DFT results

When Ti9C2O4 (No. 165) is calculated with DFT (r2SCAN), the interband ε_2 at 0.5 eV is 54, the interband ε_2 at 0.75 eV is 36, the interband ε_2 at 1 eV is 33, the interband ε_2 at 1.25 eV is 31, the interband ε_2 at 1.5 eV is 25 and the interband ε_2 at 2 eV is 18.
We ran DFT (r2SCAN) on magnesium silver antimonide (MgAg2Sb) (No. 123) and found that its main component V_zz of the EFG tensor at Mg is -0.20 ×10²¹ V/m², its (V_xx − V_yy)/V_zz at the Mg site is 0.00, its magnitude of the Mg quadrupole coupling constant is 0.984 MHz, its maximum magnesium nuclear quadrupole resonance (NQR) frequency is 0.295 MHz, its main component V_zz of the EFG tensor at Ag is -1.21 ×10²¹ V/m² and its (V_xx − V_yy)/V_zz at the Ag site is 0.14.
We ran r²SCAN+rVV10 on manganese rhodium selenide (MnRhSe4) (No. 10) and found that its main component V_zz of the EFG tensor at Mn is -1.20 ×10²¹ V/m², its (V_xx − V_yy)/V_zz at the Mn site is 0.97, its magnitude of the Mn quadrupole coupling constant is 9.60 MHz, its maximum manganese nuclear quadrupole resonance (NQR) frequency is 2.55 MHz, its main component V_zz of the EFG tensor at Rh is -3.10 ×10²¹ V/m² and its (V_xx − V_yy)/V_zz at the Rh site is 0.37.
When LiSr3Be3(BO3)3F4 (No. 160) is calculated with r²SCAN shifted to the HSE06 gap, the n_⊥c (λ = 589 nm) is 1.59 and the index of refraction along c at a wavelength of 589 nm is 1.55.